First-principles data

With HSE06 ΔSCF on r²SCAN+rVV10 geometries, we obtain for a surface Zr atom (bonded to 6 O, and to S of the adsorbate; 1.3 Å below the adsorbate-free surface's top heavy atom) beside reacted H2S (split into SH (on Zr) and H (on O)) on clean m-ZrO2(-111) (surface concentration Γ = 0.75 nm⁻²) (remark: its lab check passed, but had no case like this; other products may be lower; less sure for a transition metal in a compound) a Zr 3d5/2 binding energy shift relative to the substrate peak of -0.19 eV.